rev-vdW-DF2 predicts that face-centered cubic Ag(110) (7.2-Å-thick slab) has a workfunction of 4.5 eV. Experiment gives the (110) surface of Ag (Fm-3m) a work function of 4.5 eV (single crystal, (110) face). DFT (r2SCAN) predicts that fcc Pd(001) (7.8-Å-thick slab) has a γ$_{surf}$ of 1.8 J m⁻². In experiments on Pd (fcc, Fm-3m), the mean surface energy is 2.1 J/m². DFT (PBE) predicts that Al3GaSb2As2 in Fmm2 has an average distance from Ga to its 4 nearest neighbors of 2.598 angstrom. MACE-MPA-0 (machine-learned potential) predicts that Co1 Fe2 Ni1 in Pmmm, orthorhombic has a formation energy per atom of 0.0 eV/atom. DFT (PBE) predicts that Au(100) in I4/mmm, tetragonal (15.2-Å-thick slab) has a calculated electronic band gap of 0.0 eV. When bulk Au (Fm-3m) is measured, the band gap is 0 eV (a metal, no gap). PET-OMAD-S (machine-learned potential) gives Cs4 S4 Sn1 in P-43m, cubic a mean atomic volume of 37 Å³ per atom. DFT (r2SCAN) predicts that the neutral point defect V$_{C}$ (site 7 of 8) in C2 Si1 Ti1 in P1, triclinic (supercell size: 48 atoms) has an average outward relaxation of the first-neighbor shell around the defect of -0.028 angstrom and a displacement d$_{max}$ of the most displaced host atom of 0.112 angstrom. r2SCAN+D3(BJ) predicts that the point defect As$_{Te}$ in Hf2 S1 Se2 Te1 in P3m1, trigonal (substitution level 1/4) has a unit-cell edge length a of 3.729 angstrom, a c-axis length of 12.57 angstrom, an average distance from the dopant site to its 3 nearest neighbors of 2.651 angstrom and a relative variation of the volume per atom of -1.669 %. HSE06@PBE predicts that Al1 As3 Ga3 P1 in R3m, rhombohedral has a calculated maximum gap around the Fermi energy of 1.795 eV and a calculated gap between the highest occupied and lowest unoccupied levels of 1.795 eV. PBE0@PBE predicts that Mo1 Se1 Te1 in P-6m2, hexagonal has a calculated maximum gap around the Fermi energy of 1.733 eV and a calculated gap between the highest occupied and lowest unoccupied levels of 1.733 eV. rev-vdW-DF2 gives a two-dimensional crystal of CdI2-type HfS$_{2}$ (thickness of 2 layers) an IP of 6.6 eV. DFT (PBEsol) gives Co1 Hf1 Ni1 Si2 in C2/m, monoclinic a formation energy per atom of -0.8 eV/atom.